First-principles data

orthorhombic Y2Pt2Ag intermetallic (space group Immm)
functional: DFT-HSE06
calculated band gap: 0.00 eV

orthorhombic lanthanum orthotantalate, +2% uniaxial deformation along [010], cell otherwise fixed
functional: DFT-HSE06
calculated band gap: 4.99 eV

cubic potassium hexafluorotantalate(V) (KTaF6) (space group Fm-3m)
functional: DFT (LDA)
calculated band gap: 6.56 eV

Mg2V2O7 (space group P-1), -3% biaxial strain in the (010) plane, other dimensions held
functional: DFT-HSE06
calculated band gap: 4.27 eV